{"formula": "RhPtO2", "sg": "R-3m", "xc": "DFT-HSE06", "density of states within about 0.4 eV of the Fermi level [states/eV per atom]": 0.073, "highest zone-centre vibration of the computed cell [cm⁻¹]": 726.3}
{"formula": "IrO2", "sg": "P42/mnm", "xc": "HISS", "density of states within about 0.4 eV of the Fermi level [states/eV per atom]": 0.368}
{"formula": "NbSTi", "sg": "P4/nmm, tetragonal", "xc": "vdW-DF-cx", "density of states within about 0.4 eV of the Fermi level [states/eV per atom]": 0.657}
{"formula": "CuNiSn4", "sg": "P4/mmm, tetragonal", "xc": "DFT-PBEsol", "density of states within about 0.4 eV of the Fermi level [states/eV per atom]": 0.413}
{"formula": "Ta5Pt", "sg": "P2/m", "xc": "SG4", "density of states within about 0.4 eV of the Fermi level [states/eV per atom]": 0.827}
{"formula": "BaPdSiZn", "sg": "R3m, rhombohedral", "xc": "DFT-PBEsol", "density of states within about 0.4 eV of the Fermi level [states/eV per atom]": 0.558, "highest zone-centre vibration of the computed cell [cm⁻¹]": 319.2}
{"formula": "C3MoNbTa", "sg": "P4mm, tetragonal", "xc": "AM05", "density of states within about 0.4 eV of the Fermi level [states/eV per atom]": 0.440}
{"formula": "AgCu3Sc4", "sg": "Im-3m, cubic", "xc": "DFT (LDA)", "density of states within about 0.4 eV of the Fermi level [states/eV per atom]": 0.870, "shear modulus (Hill average) [GPa]": 41.02, "Young's modulus (Hill average) [GPa]": 109.1, "energy of mixing from ScAg and ScCu in the Pm-3m structure [meV/atom]": 22.36, "Poisson's ratio (Hill average)": 0.330, "longitudinal speed of sound in a polycrystal [km/s]": 5.207}
{"formula": "Al8CoNb2", "sg": "P4/mmm, tetragonal", "xc": "OFR2", "density of states within about 0.4 eV of the Fermi level [states/eV per atom]": 0.497}
{"formula": "TaTiN2", "sg": "P-62m", "xc": "DFT-PBEsol", "density of states within about 0.4 eV of the Fermi level [states/eV per atom]": 0.586, "shear modulus (Hill average) [GPa]": 203.1, "Young's modulus (Hill average) [GPa]": 502.5, "elastic constant C11 [GPa]": 571.2, "elastic constant C12 [GPa]": 205.6, "elastic constant C13 [GPa]": 129.8}
{"formula": "Mg6NiPtPd4", "sg": "I4/mmm", "xc": "DFT-r2SCAN", "density of states within about 0.4 eV of the Fermi level [states/eV per atom]": 0.295}
{"formula": "Zr2Pd3Ag", "sg": "P4mm", "xc": "DFT-r2SCAN", "density of states within about 0.4 eV of the Fermi level [states/eV per atom]": 0.397, "highest zone-centre vibration of the computed cell [cm⁻¹]": 201.7}